When a neutral interstitial O atom (Oᵢ) in MnSn₄ (No. 69) (supercell size: 30 atoms) is calculated with DFT-PBEsol, the density of states within about 0.4 eV of the Fermi level is 0.631 states/eV per atom, the spin polarisation near the Fermi level is -0.03 % and the net spin moment of the cell is 0.102 μB.
When a neutral Ta antisite on the Cu site (Ta_Cu) in TaAu₂Cu (No. 123) (supercell size: 32 atoms) is calculated with BEEF-vdW, the density of states within about 0.4 eV of the Fermi level is 0.610 states/eV per atom.
We ran HSE12s on Ga replacing Zn (Ga_Zn) in NbIrZn (No. 189) (1-in-9 replacement) (remark: doubtful: the cell isn't fully relaxed) and found that its density of states within about 0.4 eV of the Fermi level is 0.538 states/eV per atom.
We ran rVV10 on Sb replacing W (Sb_W) (site 2 of 2) in ordered WVS₂.₅Se₁.₅ (No. 156) (1-in-6 replacement) and found that its density of states within about 0.4 eV of the Fermi level is 0.363 states/eV per atom, its spin polarisation near the Fermi level is -26.87 %, its net spin moment of the cell is 5.179 μB and its largest spin moment on one atom is 0.863 μB.
We ran r2SCAN+D3(BJ)-ATM on a neutral Ta monovacancy (V_Ta) in TaIrSi (No. 62) (supercell size: 24 atoms) and found that its density of states within about 0.4 eV of the Fermi level is 0.425 states/eV per atom.
We ran r2SCAN+D3(BJ)-ATM on ordered Ga₂.₅Al₀.₅NAs₂ (No. 8) and found that its density of states within about 0.4 eV of the Fermi level is 0.022 states/eV per atom.
We ran AM05 on Sr₅Pt₂Sn (No. 140) and found that its density of states within about 0.4 eV of the Fermi level is 0.562 states/eV per atom.
When a neutral native Mg interstitial (Mgᵢ) in D019 Mg₃Y (supercell size: 24 atoms) is calculated with DFT-PBEsol, the density of states within about 0.4 eV of the Fermi level is 0.661 states/eV per atom.
When Se replacing O (Se_O) in Cs₃PtO₄ (No. 139) (1-in-16 replacement) is calculated with DFT-HSE06 (remark: doubtful: the cells may differ in a second way, such as a distortion that only some of them made, so their differences needn't come from the stated change), the density of states within about 0.4 eV of the Fermi level is 0.571 states/eV per atom.
When Ba₂Ir₃O₉ (No. 197) is calculated with DFT-PBEsol, the density of states within about 0.4 eV of the Fermi level is 0.540 states/eV per atom.
We ran vdW-DF-C09 on Ga replacing Zn (Ga_Zn) in Sc₃Cu₂Zn₃ (No. 189) (1-in-9 replacement) and found that its density of states within about 0.4 eV of the Fermi level is 0.792 states/eV per atom.
We ran DFT-PBEsol on a neutral Zn interstitial in La5Zn3 (P4/mmm) (32-atom cell) and found that its density of states within about 0.4 eV of the Fermi level is 0.989 states/eV per atom.
We ran DFT-HSE06 on CoNi₃Ge₂Si₂ (No. 38) and found that its density of states within about 0.4 eV of the Fermi level is 0.143 states/eV per atom.
We ran HSE06+D3(BJ) on Hf₃VS₈ (No. 10) and found that its density of states within about 0.4 eV of the Fermi level is 0.027 states/eV per atom, its spin polarisation near the Fermi level is 62.70 % and its largest spin moment on one atom is 1.070 μB.
We ran r2SCAN-L on W substituting for V in NbVP (P31m) (1 in 9) and found that its density of states within about 0.4 eV of the Fermi level is 0.571 states/eV per atom.
When Mg₃GaSn₄ (No. 47) is calculated with SCAN+rVV10, the density of states within about 0.4 eV of the Fermi level is 0.414 states/eV per atom.
When a neutral Zn antisite on the Co site (Zn_Co) in SrCoZnP (No. 129) (supercell size: 32 atoms) is calculated with DFT-PBEsol, the density of states within about 0.4 eV of the Fermi level is 0.615 states/eV per atom, the spin polarisation near the Fermi level is 4.41 %, the net spin moment of the cell is 1.696 μB and the largest spin moment on one atom is 0.316 μB.
We ran DFT-r2SCAN on Ag₂ZnIn (No. 139) and found that its density of states within about 0.4 eV of the Fermi level is 0.276 states/eV per atom.
When Mg₅LaAg₄ (No. 123) is calculated with r2SCAN+D3(BJ)+SOC, the density of states within about 0.4 eV of the Fermi level is 0.427 states/eV per atom.
We ran DFT-r2SCAN on a neutral Rh antisite on the Zn site (Rh_Zn) (site 2 of 2) in Rh₄CuZn₃ (No. 139) (supercell size: 32 atoms) and found that its density of states within about 0.4 eV of the Fermi level is 0.990 states/eV per atom.
We ran SOGGA on Au replacing Pt (Au_Pt) in Ca₂RhPt₃ (No. 166) (1-in-12 replacement) and found that its density of states within about 0.4 eV of the Fermi level is 0.554 states/eV per atom.
We ran DFT-PBEsol on P replacing N (P_N) in V₄In₂CN (No. 164) (1-in-4 replacement) and found that its density of states within about 0.4 eV of the Fermi level is 0.758 states/eV per atom.
When In replacing Ag (In_Ag) (next to 5 Ag and 5 Sc) in Sc₂AuAg₃ (No. 99) (1-in-12 replacement) is calculated with DFT-PBEsol, the density of states within about 0.4 eV of the Fermi level is 0.346 states/eV per atom.
When BaAg₂Al₂ (No. 139) is calculated with MS-B86bl, the density of states within about 0.4 eV of the Fermi level is 0.542 states/eV per atom.